Simulation summary

crystal, space group, case, theory, remark, result
triclinic Ge₂SiSn₂, P1, "neutral Va_Si (next to 3 Ge and 1 Sn), calculated in a cell of 30 atoms", GGA-PBEsol, -, density of states N(E) averaged over approximately EF ± 0.4 eV 0.212 states/eV per atom
rhombohedral C₅Hf₄V, R-3m, "neutral Va_C (site 2 of 3), calculated in a cell of 30 atoms", HSE06 hybrid DFT, -, density of states N(E) averaged over approximately EF ± 0.4 eV 0.167 states/eV per atom
orthorhombic C₂CrU, Pnma, -, PBEsol+SOC, -, density of states N(E) averaged over approximately EF ± 0.4 eV 1.059 states/eV per atom
tetragonal Au₂MnPd₉, P4/mmm, -, DFT-LDA, -, density of states N(E) averaged over approximately EF ± 0.4 eV 1.178 states/eV per atom; maximum atom-resolved spin moment 3.772 μB
tetragonal CoNiSb₂Zr₂, I-42d, -, r²SCAN+rVV10, -, density of states N(E) averaged over approximately EF ± 0.4 eV 0.448 states/eV per atom
tetragonal CN₂NbTi₂, I4/mmm, "neutral Cᵢ, calculated in a cell of 30 atoms", r²SCAN+rVV10, -, density of states N(E) averaged over approximately EF ± 0.4 eV 0.338 states/eV per atom
orthorhombic CuO₆Pd₃, Cmmm, "neutral Va_Pd (4-fold site), calculated in a cell of 30 atoms", GGA-PBEsol, -, density of states N(E) averaged over approximately EF ± 0.4 eV 0.512 states/eV per atom
gamma-TiCu, P4/nmm, "Sn substituting for Cu, 1 in 16", GGA-PBEsol, -, density of states N(E) averaged over approximately EF ± 0.4 eV 0.574 states/eV per atom
PdPt5B4, C2, -, BLYP, -, density of states N(E) averaged over approximately EF ± 0.4 eV 0.155 states/eV per atom
triclinic AsNb₂Ti, P1, "neutral Va_Ti, calculated in a cell of 32 atoms", HSE06 hybrid DFT, -, density of states N(E) averaged over approximately EF ± 0.4 eV 0.578 states/eV per atom
tetragonal Hf₃Si, I4/mmm, -, vdW-DF-C09, -, density of states N(E) averaged over approximately EF ± 0.4 eV 0.852 states/eV per atom
tetragonal Pd₁₄SnZr, P4/mmm, -, r2SCAN meta-GGA, -, density of states N(E) averaged over approximately EF ± 0.4 eV 0.919 states/eV per atom
Zr2Ti4CrN7, I4/mmm, -, r2SCAN meta-GGA, not the ground state, density of states N(E) averaged over approximately EF ± 0.4 eV 0.404 states/eV per atom; spin polarization around the Fermi energy -0.34 %; G_Hill 171.7 GPa; Young's modulus E in the Hill approximation 420.7 GPa; elastic modulus C11 478.4 GPa; elastic modulus C12 172.4 GPa
epsilon-Ti2N, P42/mnm, "Hf substituting for Ti, 12.5% Hf", r2SCAN meta-GGA, -, density of states N(E) averaged over approximately EF ± 0.4 eV 0.461 states/eV per atom
triclinic Au₂Cu₃Pt₂, P-1, -, r2SCAN meta-GGA, -, density of states N(E) averaged over approximately EF ± 0.4 eV 0.403 states/eV per atom
rhombohedral BaCa, R-3m, "neutral Ba_Ca, calculated in a cell of 32 atoms", r2SCAN meta-GGA, -, density of states N(E) averaged over approximately EF ± 0.4 eV 1.401 states/eV per atom
tetragonal AgCd₂GaO₄, I-42m, "Cl_O, 1-in-16 replacement", rMS-RPBEl, -, density of states N(E) averaged over approximately EF ± 0.4 eV 0.051 states/eV per atom
orthorhombic MoV₆W, Amm2, -, HSE06 hybrid DFT, -, density of states N(E) averaged over approximately EF ± 0.4 eV 0.889 states/eV per atom
hexagonal Nb₂SSe₃, P-6m2, -, TM, -, density of states N(E) averaged over approximately EF ± 0.4 eV 0.728 states/eV per atom
orthorhombic CGe₃Si₆, Imm2, "neutral Va_Si (site 4 of 6), calculated in a cell of 50 atoms", AM05, "doubtful: the average over energy may be far from the value at the Fermi level itself, and can even change the other way", density of states N(E) averaged over approximately EF ± 0.4 eV 0.102 states/eV per atom
tetragonal HfN₆NbTi₄, P4/mmm, -, r2SCAN meta-GGA, -, density of states N(E) averaged over approximately EF ± 0.4 eV 0.409 states/eV per atom
face-centered cubic Pd, -, -, HSEsol, -, density of states N(E) averaged over approximately EF ± 0.4 eV 1.343 states/eV per atom
monoclinic As₄CaHfY₂, P2/m, "Sc_Hf, 1-in-4 replacement", r2SCAN meta-GGA, -, density of states N(E) averaged over approximately EF ± 0.4 eV 0.175 states/eV per atom
orthorhombic BiSc₅Te₄, Immm, "neutral Nᵢ, calculated in a cell of 30 atoms", HSE06 hybrid DFT, -, density of states N(E) averaged over approximately EF ± 0.4 eV 0.474 states/eV per atom